Calculated properties

Calculations on bromine incorporated on the tellurium sublattice in Sr2TeF2 in I4/mmm with hybrid DFT (HSE06) yield a transition level above valence band (+1/0) of 2.97 eV and a transition level below conduction band (+1/0) of 0.15 eV.